HfSn3F12 in P-1 by r2SCAN => volume 16.4 Å³/atom
trigonal Mg$_{2}$Hf$_{2}$HgB$_{7}$ in P$\bar{3}$m1, #164 by r2SCAN => energy of formation -0.61 eV/atom
monoclinic CsGaSe$_{2}$ in C2/c, #15, start: r²SCAN by G0W0 from r2SCAN => least direct gap by G0W0 from r2SCAN 4.32 eV, excess of the least direct gap over the band gap by G0W0 from r2SCAN 0.02 eV
monoclinic K$_{2}$Hf$_{2}$O$_{5}$ in C2/m, #12 by r2SCAN => energy of formation -3.02 eV/atom
KMoO3 in Pm-3m by r2SCAN+rVV10 (remark: the magnetic order is undecided) => largest atomic moment 0.07 μB, magnetisation 0.03 T, size of the spin polarisation at Fermi level 3 %, lead of parallel spins over the best other order 0.0 meV per magnetic atom
cubic Zr$_{4}$Ni$_{5}$Sn$_{4}$ in P$\bar{4}$3m, #215, (310) facet by r2SCAN => surface energy 1.94 J/m2
orthorhombic BaB$_{2}$O$_{4}$ (barium borate) in Pbcn, #60 by HSE06 => computed least direct gap 6.51 eV
orthorhombic PtSO$_{4}$ (platinum(II) sulfate) in Pccm, #49 by HSE06 => computed least direct gap 3.14 eV
orthorhombic NiSn in Cmcm, #63 by r2SCAN => mean surface energy of the equilibrium shape 0.93 J/m², share of the equilibrium shape on its main form of face 28 %, flatness of the equilibrium shape 1.02, elongation of the equilibrium shape 1.27, sphericity of the equilibrium shape 0.92, formation energy of a 5 nm particle 0.023 eV per atom
rhombohedral RbBa$_{2}$La$_{18}$Cu$_{32}$Au$_{6}$ in R$\bar{3}$m, #166 by r2SCAN => states at Fermi level 0.65 per eV per atom
hexagonal CsNdSe$_{2}$ in P6$_{3}$/mmc, #194, (10$\bar{1}$0) facet by r2SCAN+rVV10 => surface energy 0.53 J/m2
orthorhombic SrIrIn$_{4}$ in Pmma, #51, (011) facet by r2SCAN => surface energy 0.87 J/m2
orthorhombic KY$_{2}$Bi$_{20}$Cu$_{12}$O$_{24}$Se$_{10}$ in Pmm2, #25, (001) facet by RPBE => adsorption energy of O by RPBE 1.33 eV, adsorption energy of CO by RPBE -0.15 eV, adsorption energy of O less that of CO by RPBE 1.48 eV
orthorhombic LiCuO$_{2}$ in Cmcm, #63 by r2SCAN+U => mean surface energy of the equilibrium shape 0.58 J/m², share of the equilibrium shape on its main form of face 57 %, flatness of the equilibrium shape 1.97, elongation of the equilibrium shape 2.1, sphericity of the equilibrium shape 0.70, formation energy of a 5 nm particle -1.180 eV per atom
rhombohedral Y$_{4}$InN$_{5}$ in R$\bar{3}$m, #166 by r2SCAN => computed least direct gap 1.57 eV
RhTe in P63/mmc by r2SCAN+rVV10 => density 9.70 g/cm³, energy above competing phases 51 meV/atom, cohesive energy 4.52 eV/atom, states at Fermi level 0.57 per eV per atom